Co1 Fe2 (Fmmm), ε$_{biax}$ = +1.5% in the (010) plane, all other strains zero
functional: LDA
magnetic moment: 2.32 μB/atom

Cd2SeS (P-4m2), +1.5% biaxial strain in the (001) plane, other dimensions held
functional: PBEsol
frequency of the lowest Γ-point optical mode (negative values denote imaginary frequencies): 49.20 cm-1

Al1 Ga1 In1 Sb3 (P3m1)
functional: r²SCAN
average volume per atom: 31.1 Å^3/atom

MoS$_2$ (molybdenum disulfide), 2D slab
functional: PBE
valence band maximum below the vacuum level: 5.92 eV

Ag2 Au3 Pt4 Sn3 (P-3m1)
functional: MACE-MPA-0 (machine-learned potential)
E$_f$: -0.17 eV atom⁻¹

gamma-indium monoselenide
functional: MACE-MPA-0+D3(BJ) (machine-learned potential)
frequency of the lowest Γ-point optical mode (negative values denote imaginary frequencies): 42.91 cm-1

Pt1 Ru5 (P-6m2)
functional: PET-OMat-S (machine-learned potential)
bulk modulus B: 284 GPa

Se1 Te1 Ti1, 2D slab
functional: PW91
remark: doubtful
conduction band minimum below the vacuum level: 5.16 eV

Al4TeSe2S (P3m1)
functional: PBE+D3(BJ)
mass density: 3.521 g/cm³
average nearest-neighbour interatomic distance: 2.470 Å
lattice parameter a: 3.770 Å
unit-cell parameter c: 32.61 Å
⟨d$_{NN}$⟩ (Al site, 4-fold coordination): 2.498 Å

S2 Se2 Sn1 Zr1, 2D slab
functional: r²SCAN
theoretical minimum vertical band gap: 1.176 eV

Nb2 V1 W3 (Cmmm)
functional: LDA
density of states N(E) averaged over approximately E$_F$ ± 0.2 eV: 0.677 states/eV per atom

ordered In$_{0.25}$Ga$_{0.75}$Se (P3m1), (0001) plane strained biaxially by +2%
functional: PBE+D3(BJ)
remark: doubtful: the gap is so narrow that the bands may be crossed or inverted
theoretical minimum vertical band gap: 0.144 eV